First-principles data

r2SCAN+rVV10 predicts that the band of the rock of SiH2 bonded to Cl and Ge (one mode per cell) at the reacting site after the step SiH2Cl2(g) → SiH2Cl* + Cl* (at two bonded surface atoms (bare Ge and bare Ge)) on otherwise H-passivated (110) surface of Si (1.3 nm² per periodic cell) (remark: not checked against measurements; this method's intensities are noisy on Si and Ge, and weak ones by twofold or more; the product may have lower forms) has an IR intensity per cell with the field normal to the surface of 0.2 km/mol.
DFT-r2SCAN predicts that W_Si at the Σ11 (113)[1-10] symmetric tilt grain boundary in CaF2-type CoSi2 (solute coverage of one atom per 0.94 nm²) (remark: not checked against measurements; the host has moments that may be an artifact; the fracture surfaces are metastable) has a Rice-Wang embrittlement energy per solute atom, signed negative for embrittlers and positive for cohesion enhancers, solute not redistributed after cleavage of 0.67 eV, a change in work of separation per unit area (solute left in its as-cleaved position) of 0.11 J/m² and a free surface segregation energy E_seg (bulk CoSi2 substitutional reference, solute not moved from its as-cleaved site, exothermic negative) of 0.41 eV.
LAK on r2SCAN geometries gives an In atom (bonded to 5 O; 2.66 Å from the defect) at an O vacancy holding two H (charge +2; as one H on metal and a hydroxyl; the missing O was bonded to 1 In and 3 Zn; nearest metals Zn at 1.9 Å, Zn at 2.0 Å, Zn at 2.4 Å, In at 2.6 Å and Ga at 3.1 Å) in amorphous multicomponent oxide with In, Ga and Zn cations in a mole ratio of 1:1:4 (remark: such values missed their lab check, which had only other elements; a learned potential made the glass) a ¹¹⁵In nuclear quadrupole coupling constant (C_Q) of 153 MHz.
HSE06-D3(BJ)//r2SCAN+rVV10 gives the etch step *Hf + *OH + HCl(g) + H2O(g) → *Hf-Cl + H2O(g) + H2O(g) (HCl turning OH into H2O, with H2O as the proton's relay) on aminated m-HfO2(001) with 3.8 bridging NH2 and 3.8 bridging OH per nm² (1.06 nm² slab cell) (remark: not checked against measurements; a barrierless path may exist; other bonds change too; the surface is metastable, as it has a lower form) an Ea,rev (from the adsorbed products) of 1.16 eV and an overall barrier including desorption (largest rise from any state to a later one) of 2.51 eV.
DFT-r2SCAN predicts that polar orthorhombic (Pca21) ZrO2 with Si on 3.12% of the cation sites (stress-free, one quasi-random Zr31SiO64 cell, uniform polarization reversal with the polar and spacer layers swapping roles) (remark: the same calculation in r2SCAN+rVV10 missed its lab check; real films switch at far lower fields) has a theoretical intrinsic coercivity from the steepest slope of the polarization-reversal path, forward of 5.9 MV/cm and an intrinsic coercive field from the maximum slope of the switching path, backward of 5.8 MV/cm.
transition-state theory on ωB97M(2)//PBE0-D3(BJ) gives the gas-phase reaction Ti(MeCp)(NMe2)3 → Ti(MeCp)H(NMe2)2 + MeN=CH2 (remark: not checked against measurements) a log10 of the high-pressure-limit rate constant in s⁻¹ at 200 °C of -11.6, a log10 of the high-pressure-limit rate constant in s⁻¹ at 300 °C of -7.4 and a log10 of the high-pressure-limit rate constant in s⁻¹ at 400 °C of -4.4.
r2SCAN on HSE06 geometries gives a pair made of boron at the silicon position and boron at the silicon position in 4H-SiC (P63mc) (4H polytype, charge -1, spin 1/2, on the hexagonal site of Si and the hexagonal site of Si, about C1 symmetry, nucleus: C with 4 Si at 1.88 to 1.89 Å, 2.96 Å from the atom with the most spin) (remark: in a test radical the isotropic part was over 25% off the all-electron value) a carbon-13 contact hyperfine coupling of 16.1 MHz and an axial component b of the carbon-13 hyperfine tensor (A∥ = a + 2b) of 4.10 MHz.
DFT-HSE06 gives missing O atom with N added, near the boundary of amorphous SiO2 on amorphous InGaZnO4 (1.2 Å deep in a-InGaZnO4, measured from interface 2) (remark: one site in one model; a metastable level; includes a wider rearrangement of the stack; this method missed its lab check) a trap energy ET − EV for the +2/+1 transition, with respect to the a-InGaZnO4 valence band of 1.50 eV and a trap energy ET − EV for the +1/0 transition, with respect to the a-InGaZnO4 valence band of 1.05 eV.
r2SCAN+rVV10 predicts that a coherently strained Nb film on bare TiC(100) (2 monolayers) has a Φ of 4.13 eV, a nearest-neighbour distance between first-layer atoms and substrate C atoms of 2.19 Å, a first-layer Bader charge per atom of 0.41 e, an abs(μ_spin) per atom (Hirshfeld, top layer) of 0.00 Bohr magnetons and an Ed − EF of the surface layer of 0.77 eV.
B3LYP-D4/C-PCM with no outer waters predicts that [Cr(C3H4N2)(OH)(H2O)4]²⁺(aq) (octahedral, quartet, ligand bound by 1 ring N, protonated at ring N; ligand, in any protonation state: imidazole) has a r(Cr–N_ring) of 2.023 Å, a d(Cr–OH) of 1.860 Å, a min. Cr–water bond length of 2.029 Å and a longest Cr–water bond distance of 2.085 Å.
r2SCAN + Landauer transport gives Mn at the Σ3(111)[1-10] coherent twin boundary in fcc Rh (substitutional at Rh site, 1.33 solute atoms/nm²) (remark: this method missed its lab check on pure metals' clean boundaries; what a magnetic solute adds depends strongly on the functional; may not be converged) a ΔRA relative to the clean boundary of 0.0607 fΩ m², a RA of 0.134 fΩ m², a mean electron reflection probability of 22.9 % and a Landauer conductance per unit area of 1.705 ×10¹⁵ S/m².
r2SCAN molecular dynamics predicts that the Al primary knock-on atom (PKA) in AlN (aluminum nitride) (P63mc) (B4 (wurtzite) structure, knock-on atom with 4 bonds to N, 192-atom box at 0 K, knock-on direction [-0.51 0.89 -0.38 -1], 42° from aiming at a first neighbour, N atom at forward distance 4.3 Å and lateral offset 0.5 Å, one simulation with 51.4 eV initial kinetic energy) has a recoil atom displacement after 35.64 fs of 4.05 Å, a recoil atom displacement after 54.31 fs of 4.60 Å, a recoil atom displacement after 81.29 fs of 4.93 Å, a recoil atom displacement after 120.12 fs of 4.68 Å, a recoil atom displacement after 181.94 fs of 4.91 Å and a recoil atom displacement after 271.56 fs of 4.46 Å.
optB86b-vdW on r2SCAN geometries gives vacancy-mediated silver diffusion in HfN (hafnium nitride) (Fm-3m) (N sublattice, paired with V_N, rich limits at the elemental references or the onset of spontaneous vacancy formation, other compounds not considered) (remark: the same calculation in r2SCAN missed its lab check; diffusion in real samples may be far faster) an activation energy for diffusion including vacancy formation in the hafnium-rich limit of 3.15 eV and an activation energy for diffusion including vacancy formation in the nitrogen-rich limit of 4.81 eV.
HSE06 on r2SCAN geometries predicts that an O atom (bonded to 1 Ga and 3 Zn at 1.87 to 2.26 Å) in amorphous gallium-zinc oxide (2:1 Ga:Zn) (defect-free, melt-quenched sample 1) (remark: such values missed their lab check; a learned potential made the glass) has a C_Q(¹⁷O) of -2.80 MHz.
PBE0-D3(BJ) predicts that the gas-phase reaction CH3CHNC(CH3)NC(CH2)CH3 → CH3CHNC(CH3)NH + CH2CCH2 (remark: not checked against measurements) has a ΔHr(T = 298 K) of 149.2 kJ/mol and a ΔrS(298 K, 1 bar) of 166 J/(mol K).
RPBE//rev-vdW-DF2 predicts that the formation of Co(TMEDA)Cl* and AlH3Cl* from Co(TMEDA)Cl2* and AlH3* over Al/Co-terminated CoAl(110) (tmeda: tetramethylethylenediamine) (remark: this method puts whole depositions too far uphill; may include the slab's own magnetism) has a reaction energy relative to isolated adsorbed species, without coadsorbate interactions of -0.83 eV.
r2SCAN+rVV10 gives one HF molecule in fluorine-doped silicate glass (SiOF) with 7 at% F (Si36F8O68 supercell) (at rest in the deepest energy well of a single cell, centered 2.76 Å from the closest atom of the undisturbed matrix, with a closest contact of 1.72 Å between H and O) (remark: the glass is a bond-switching model) a guest harm. vib. freq. (highest, glass fixed) of 3580 1/cm, a 2nd highest harmonic frequency of the guest (host atoms fixed) of 680 1/cm, a rigid-host harmonic frequency ω of guest mode 3 (in descending order of frequency) of 620 1/cm, a rigid-host harmonic frequency ω of guest mode 4 (in descending order of frequency) of 180 1/cm, a rigid-host harmonic frequency ω of guest mode 5 (in descending order of frequency) of 110 1/cm and a rigid-host harmonic frequency ω of guest mode 6 (in descending order of frequency) of 90 1/cm.
HSE06 on r2SCAN geometries gives a Zn atom (bonded to 4 O; 2.95 Å from the defect) at interstitial H (charge +1; as a hydroxyl; nearest metals Ga at 2.4 Å, In at 2.7 Å, In at 2.8 Å, Ga at 2.9 Å and Zn at 3.0 Å) in amorphous multicomponent oxide with In, Ga and Zn cations in a mole ratio of 2:1:1 (remark: such values missed their lab check; a learned potential made the glass) a C_Q (e²qQ/h) of ⁶⁷Zn of -26.2 MHz.
DFT-r2SCAN gives GaN in the flat-layer P6_3/mmc-type hexagonal structure (planarity imposed), 8.33% of cation sites occupied by Sc (+1% biaxial strain relative to the wurtzite phase's (0001) plane, one Ga44Sc4N48 SQS cell) (remark: not checked against measurements) a relative energy (wurtzite film = 0) of 460.5 meV per formula unit.
r2SCAN+rVV10 gives a surface O atom (bonded to Si, and to Al of the adsorbate; level with the adsorbate-free surface's top heavy atom; one of 2 alike) beside the adsorbed product of the step O-H* + O-AlMe2* → (O)2AlMe* + CH4 (earlier: AlMe3 monomer binds at O-H and loses Me as CH4) on a-SiO2 with OH coverage of 4.1 nm⁻² (adsorbate coverage of 0.69 per nm²) (remark: one small patch, and a learned potential made the glass; the surface is metastable, as it has a lower form; the product may have lower forms) a bond distance R(O–Si) of 1.59 Å and an O–Al bond length to the adsorbate of 1.69 Å.
B2GP-PLYP-D3(BJ)//ωB97X-D3(BJ) gives dissociative ionization of gaseous PH2(CF3) by electron impact to give rearranged PH(CF3)⁺, neutral H and 2 outgoing electrons (remark: not checked against measurements) a 0 K thermochemical limit for the reaction of 11.75 eV.
B2GP-PLYP-D3(BJ)//ωB97X-D3(BJ) predicts that gaseous W(PF3)2 (name: bis(trifluorophosphine)tungsten) (remark: the singlet is spin-contaminated, so the true gap may differ much) has a singlet–triplet splitting ΔEST (singlet minus triplet, no ZPE) of 0.17 eV.
DFT-HSE06 predicts that a near-interface N dangling bond back-bonded to two Si and one Ga for Si3N4 on polar Al0.25Ga0.75N faces (1.1 Å into the amorphous Si3N4 from interface 1, the metal face, (0001), of Al0.25Ga0.75N against Si3N4, total charge 0, reaction: N-H + H′2 → N-H′ + HH′) (remark: one path at one site in one model; an end point may not be fully relaxed; the path dips below its start; not checked against measurements) has an energy of reaction (final minus initial state) of -0.20 eV.
DFT-r2SCAN gives a Ga atom (bonded to 5 O; to 4 O without the defect; 3.37 Å from the defect) at interstitial H (charge -1; as a hydroxyl; nearest metals Zn at 2.4 Å, Zn at 2.4 Å, Zn at 2.5 Å, In at 2.7 Å and Ga at 2.8 Å) in amorphous InGaZnO4 (remark: not checked against measurements; a learned potential made the glass; metals trap two of the electrons, and in HSE06 such forms are almost never as stable as charge +1; includes a lasting rearrangement of the glass; without the cell's charged background, about 0.2 eV higher per unit of positive charge; with the core hole its sign may differ) a Ga 1s binding energy shift in the initial-state approximation, relative to the Ga mean in the pristine film of 0.21 eV and a defect-induced initial-state shift in the Ga 1s binding energy of the same atom of 0.38 eV.